Simulation summary

rhombohedral Ba2SrIn3Si3H3 (R3) by DFT-HSE06 -> density 4.847 g cm⁻³, average nearest-neighbor distance 2.292 Å, lattice parameter a 7.719 Å, lattice parameter c 15.82 Å, mean Si-site bond distance (CN = 3) 2.637 Å
monoclinic CrWNi10 (Cm) by DFT-PBEsol -> density 10.49 g cm⁻³, average nearest-neighbor distance 2.447 Å, lattice parameter a 4.983 Å, length of lattice vector b 8.091 Å, lattice parameter c 6.577 Å, conventional-cell β 100.9 degrees
Rb3K2CuAsP (R-3m), R-3m order with 0% unlike pairs by DFT-HSE06 -> density 3.231 g cm⁻³, average nearest-neighbor distance 3.027 Å, lattice parameter a 5.815 Å, lattice parameter c 53.09 Å
monoclinic C2N4O4Se3 (C2/c) by r2SCAN+D3(BJ) -> density 3.051 g cm⁻³, average nearest-neighbor distance 1.442 Å, lattice parameter a 13.98 Å, length of lattice vector b 8.681 Å, lattice parameter c 8.623 Å, conventional-cell β 127.6 degrees
tetragonal Pt8Cu (I4/mmm) by DFT-r2SCAN -> density 20.09 g cm⁻³, average nearest-neighbor distance 2.714 Å, lattice parameter a 8.289 Å, lattice parameter c 3.907 Å, mean Pt-site bond distance (CN = 12) 2.767 Å
monoclinic AgVI4 (C2) by DFT-PBEsol -> density 4.878 g cm⁻³, average nearest-neighbor distance 2.601 Å, lattice parameter a 8.839 Å, length of lattice vector b 11.61 Å, lattice parameter c 6.245 Å, conventional-cell β 134.9 degrees
orthorhombic CuAg (Pmma) by DFT-r2SCAN -> density 9.840 g cm⁻³, average nearest-neighbor distance 2.652 Å, lattice parameter a 4.450 Å, length of lattice vector b 2.812 Å, lattice parameter c 4.624 Å, mean Cu-site bond distance (CN = 12) 2.731 Å; vs experiment: CuAg (amorphous): density = 9.75 g/cm³ (metallic glass)
trigonal AuGa2Sb3As6 (P3m1) by r2SCAN+D3(BJ) -> density 5.719 g cm⁻³, average nearest-neighbor distance 2.552 Å, lattice parameter a 3.915 Å, lattice parameter c 25.18 Å, mean Au-site bond distance (CN = 4) 2.515 Å
NbCo3Ge2 (P4/mmm) by DFT-PBEsol -> density 9.317 g cm⁻³, average nearest-neighbor distance 2.459 Å, lattice parameter a 2.822 Å, lattice parameter c 9.288 Å, mean Ge-site bond distance (CN = 8) 2.437 Å
MnIr4CuGa2 (P4/mmm) by DFT-PBEsol (remark: not the ground state) -> density 15.97 g cm⁻³, average nearest-neighbor distance 2.586 Å, lattice parameter a 4.218 Å, lattice parameter c 6.000 Å, mean Ir-site bond distance (CN = 8) 2.588 Å
CdSnMg2O4 (Pmm2) by DFT-r2SCAN -> density 4.168 g cm⁻³, average nearest-neighbor distance 2.034 Å, lattice parameter a 5.608 Å, length of lattice vector b 5.641 Å, lattice parameter c 4.328 Å, mean Mg-site bond distance (CN = 4) 1.985 Å
rhombohedral BaScAl2O6 (R-3) by DFT-r2SCAN -> density 3.884 g cm⁻³, average nearest-neighbor distance 1.983 Å, lattice parameter a 5.124 Å, lattice parameter c 18.74 Å, mean Al-site bond distance (CN = 3) 1.882 Å
monoclinic LiBiO2 (P2_1/m) by rev-vdW-DF2 -> density 6.998 g cm⁻³, average nearest-neighbor distance 1.965 Å, lattice parameter a 5.080 Å, length of lattice vector b 3.559 Å, lattice parameter c 6.596 Å, conventional-cell β 99.45 degrees
monoclinic BaWAs3 (C2/m) by DFT-r2SCAN -> density 6.246 g cm⁻³, average nearest-neighbor distance 2.603 Å, lattice parameter a 17.09 Å, length of lattice vector b 4.596 Å, lattice parameter c 7.473 Å, conventional-cell β 98.42 degrees
KMnBiCl6 (P312), spins alternating (10-11) planes by DFT-r2SCAN -> density 3.137 g cm⁻³, average nearest-neighbor distance 2.631 Å
rhombohedral CsTaF6 (cesium hexafluorotantalate(V)) (R-3m) by DFT-HSE06 -> density 4.327 g cm⁻³, average nearest-neighbor distance 2.089 Å, lattice parameter a 5.873 Å, lattice parameter c 16.49 Å, mean Cs-site bond distance (CN = 12) 3.366 Å
rhombohedral Sc5P4Sb (R-3m) by DFT-r2SCAN -> density 3.899 g cm⁻³, average nearest-neighbor distance 2.677 Å, lattice parameter a 3.809 Å, lattice parameter c 47.83 Å, mean Sc-site bond distance (CN = 6) 2.720 Å
monoclinic V2Pt2S6TeSe (Cm) by DFT-PBEsol -> density 6.582 g cm⁻³, average nearest-neighbor distance 2.371 Å, lattice parameter a 10.89 Å, length of lattice vector b 6.988 Å, lattice parameter c 8.027 Å, conventional-cell β 132.6 degrees
monoclinic Pt2Ni2Ge3Si (Pm) by DFT-r2SCAN -> density 10.73 g cm⁻³, average nearest-neighbor distance 2.381 Å, lattice parameter a 5.402 Å, length of lattice vector b 3.572 Å, lattice parameter c 6.043 Å, conventional-cell β 90.07 degrees
Ge2SeTe (Cm) by r2SCAN+rVV10 -> density 5.605 g cm⁻³, average nearest-neighbor distance 2.597 Å, lattice parameter a 11.42 Å, length of lattice vector b 3.998 Å, lattice parameter c 4.568 Å, conventional-cell β 91.88 degrees
Lu2Co3NiSi4 (Ibam), Ibam order with 50% unlike pairs by DFT-r2SCAN -> density 8.296 g cm⁻³, average nearest-neighbor distance 2.382 Å, lattice parameter a 5.395 Å, length of lattice vector b 10.75 Å, lattice parameter c 9.632 Å
monoclinic Cs2Cu2HfSe4 (C2) by DFT-HSE06 -> density 5.348 g cm⁻³, average nearest-neighbor distance 2.678 Å, lattice parameter a 12.16 Å, length of lattice vector b 12.36 Å, lattice parameter c 7.972 Å, conventional-cell β 113.2 degrees
hexagonal RbTlSc2Te4 (P-6m2) by DFT-HSE06 -> density 5.601 g cm⁻³, average nearest-neighbor distance 3.102 Å, lattice parameter a 4.280 Å, lattice parameter c 16.64 Å, mean Te-site bond distance (CN = 3) 2.955 Å
orthorhombic Mo2TaSnS8 (Amm2) by rVV10 -> density 5.061 g cm⁻³, average nearest-neighbor distance 2.476 Å, lattice parameter a 12.16 Å, length of lattice vector b 6.904 Å, lattice parameter c 11.69 Å, mean Ta-site bond distance (CN = 6) 2.509 Å